First-principles data

Formula, Space group, System, Theory, Remark, Result
SiC (carborundum), "P3m1, No. 156", biaxially strained by -1.5% in the (11-20) plane, DFT (r2SCAN), -, E(ε) − E(0) 8.620 meV per atom; average in-plane stress (σxx + σyy)/2 (tensile > 0) -9.090 GPa
CsRb3O4, C2, -, DFT (r2SCAN), -, εs 7
BaBiO2I, "I4mm, No. 107", +4.5% shear deformation between [100] and [001], DFT (r2SCAN), -, average nearest-neighbor distance ⟨dNN⟩ 2.589 Å; shortest Bi–neighbor distance in the first coordination shell 2.238 Å; maximum distance from Bi to its first-shell neighbors 2.294 Å
ordered InP0.4As0.6, "R3m, No. 160", -, DFT (r2SCAN), -, average electron effective mass 0.03 m0
TiSnO4, I41md, -, MACE-MPA-0+D3(BJ) (machine-learned potential), -, volume per atom 11 Å^3/atom
NdHI2, P63/mmc, -, DFT (LDA), -, highest spin moment of any atom 3.107 μB
V, Im-3m, -0.75% uniaxial strain along [111], BLYP, "doubtful: the average over energy may be far from the value at the Fermi level itself, and can even change the other way", electronic density of states near the Fermi level (within about 0.2 eV) 1.923 states/eV per atom
Al2Si2SO5, Cm, -, SevenNet-0 (machine-learned potential), -, volume per atom 12 Å^3/atom
LiMgP, R-3m, -, DFT (PBEsol), -, volume per atom 18 Å^3/atom
Ge3S4Te2, "P-3m1, No. 164", -, hybrid DFT (HSE06), -, electronic density of states near the Fermi level (within about 0.2 eV) 0.353 states/eV per atom
TaTiHfNb3Si4, "Pm, No. 6", -, r²SCAN+D3(BJ), -, volume per atom 16 Å^3/atom
ordered Cd0.5Zn0.5S, "R3m, No. 160", +4.5% shear deformation between [0001] and [11-20], DFT (r2SCAN), -, lowest Γ-point phonon frequency excluding acoustic modes (imaginary reported as negative) 31.92 1/cm